Calculated properties

When an Al substitutional neighboring a Mg substitutional in cubic diamond (C) (charge 0, spin 1/2, about Cs symmetry, nucleus: C with 3 C at 1.48 to 1.63 Å, 1 Mg at 1.83 Å and 1 Al at 2.23 Å, 3.02 Å from the atom with the most spin, mean of 2 alike) is calculated with hybrid DFT (HSE06), the smallest-magnitude principal value of the ¹³C hyperfine tensor is 10.9 MHz, the middle principal component of the carbon-13 HFC tensor (ordered by magnitude) is 11.4 MHz, the A(¹³C) principal value (largest in magnitude) is 35.4 MHz and the core contribution to A_iso(¹³C) is -9.27 MHz.

We ran hybrid DFT (HSE06) on B on Si's site next to Ge on Si's site in 4H-SiC in P63mc (4H polytype, charge 0, spin 1/2, on the hexagonal site of Si and the hexagonal site of Si, about C1 symmetry, nucleus: C with 4 Si at 1.89 to 1.90 Å, 2.96 Å from the atom with the most spin) and found that its smallest-magnitude principal value of the ¹³C hyperfine tensor is 6.54 MHz, its middle principal component of the carbon-13 HFC tensor (ordered by magnitude) is 6.76 MHz, its A(¹³C) principal value (largest in magnitude) is 25.4 MHz and its core contribution to A_iso(¹³C) is -6.78 MHz.